Computed values

At the r2SCAN level, Ir-193 Moessbauer spectrometry of Mg₂Ir₂Ge (P4/mbm) shows an Ir Mössbauer shift δ (w.r.t. Ir metal) of -0.07 mm/s.
At the r²SCAN+rVV10 level, Ir-193 Moessbauer spectrometry of La₅IrS₄ (I4/m) shows an Ir Mössbauer shift δ (w.r.t. Ir metal) of 3.65 mm/s.
According to r2SCAN, Ir-193 Moessbauer spectrometry of Mo₂IrPt (Pmmm) has an Ir Mössbauer shift δ (w.r.t. Ir metal) of 0.95 mm/s.
According to r2SCAN, Ir-193 Moessbauer spectrometry of NiRh₄Ir₄ (I4/mmm) has an Ir Mössbauer shift δ (w.r.t. Ir metal) of 0.57 mm/s.